FeRh2Ge (I4/mmm); PBEsol+DMFT; maximum dynamically screened moment of a d shell in the paramagnetic state 2.773 μ_B; maximum instantaneous local moment of a d shell 2.929 μ_B
HfTi2NbN4 (P4mm), Sn substituting for Ti (site 1 of 2), substitution level 1/8; PBEsol+DMFT; maximum dynamically screened moment of a d shell in the paramagnetic state 0.143 μ_B; maximum instantaneous local moment of a d shell 1.606 μ_B
MnCoGe (P63/mmc), vanadium substituting for Mn, with 16.7% vanadium; PBEsol+DMFT; maximum dynamically screened moment of a d shell in the paramagnetic state 2.826 μ_B; maximum instantaneous local moment of a d shell 3.146 μ_B
Fe4Rh5Zn (P4/mmm); PBEsol+DMFT; maximum dynamically screened moment of a d shell in the paramagnetic state 2.865 μ_B; maximum instantaneous local moment of a d shell 3.019 μ_B
MnPdPt4 (C2/m); PBEsol+DMFT (remark: not the ground state); maximum dynamically screened moment of a d shell in the paramagnetic state 3.995 μ_B; maximum instantaneous local moment of a d shell 4.096 μ_B
PdPtAg2O4 (P2/m); PBEsol+DMFT; maximum dynamically screened moment of a d shell in the paramagnetic state 0.051 μ_B; maximum instantaneous local moment of a d shell 1.135 μ_B
K2MnI5 (I4mm), (100) facet, 4.2 Å slab; PBEsol+DMFT; maximum dynamically screened moment of a d shell in the paramagnetic state 4.373 μ_B; maximum instantaneous local moment of a d shell 4.447 μ_B
TaCo2In (Fm-3m), (110) surface, 6.4 Å film; PBEsol+DMFT; maximum dynamically screened moment of a d shell in the paramagnetic state 0.368 μ_B; maximum instantaneous local moment of a d shell 1.504 μ_B; quasiparticle mass renormalisation 1.530